Calculated properties

When thermal ALD of Ir on Ir(100) from Ir(EtCp)(cod), then O3, then H2 (doses: 10 Pa for 2 s then 100 Pa for 10 s then 100 Pa for 10 s, with 5 s purges, cod: 1,5-cyclooctadiene) is calculated with a mean-field microkinetic model on optB88-vdW//rev-vdW-DF2 (worse than guessing on published processes) (remark: this model missed its lab check; the model has no sink for the precursor's carbon, so any that stays limits growth; self-limited growth), the net growth per cycle of iridium at a deposition temperature of 300 °C is 1.4 atoms/nm².